WRe4OsC3 (P63mc) by r²SCAN → density ρ 18.42 g cm⁻³, signed distance to the hull of all other phases (positive above) 26 meV atom⁻¹, cohesive energy per atom 7.76 eV/atom, electronic density of states at the Fermi level N(EF) 0.24 per eV per atom
O1-NiO2 (P-3m1) by r²SCAN → density ρ 4.90 g cm⁻³, cohesive energy per atom 4.33 eV/atom
Cr2 Ga1 Ge1 (Cmcm) by r²SCAN → density ρ 6.69 g cm⁻³, signed distance to the hull of all other phases (positive above) 68 meV atom⁻¹, cohesive energy per atom 3.43 eV/atom, electronic density of states at the Fermi level N(EF) 0.28 per eV per atom
CuIn3Te5 (C2) by r²SCAN+rVV10 → density ρ 5.85 g cm⁻³, signed distance to the hull of all other phases (positive above) 4 meV atom⁻¹, cohesive energy per atom 3.12 eV/atom; vs measured: CuIn3Te5 (sphalerite, F-43m): density = 5.94 g/cm³ (directly measured, not X-ray)
In3 N5 Ti2 (P3) by r²SCAN → density ρ 6.19 g cm⁻³, signed distance to the hull of all other phases (positive above) 69 meV atom⁻¹, cohesive energy per atom 4.83 eV/atom, electronic density of states at the Fermi level N(EF) 0.11 per eV per atom
Cu2 Ge2 O5 (P-1) by r²SCAN → density ρ 5.33 g cm⁻³, signed distance to the hull of all other phases (positive above) 72 meV atom⁻¹, cohesive energy per atom 4.62 eV/atom
Cr1 Na2 Te2 (Pnnm) by r²SCAN → density ρ 3.85 g cm⁻³, cohesive energy per atom 2.80 eV/atom
O5 Ru2 Zn2 (C2/m) by r²SCAN → density ρ 7.12 g cm⁻³, signed distance to the hull of all other phases (positive above) 186 meV atom⁻¹, cohesive energy per atom 4.44 eV/atom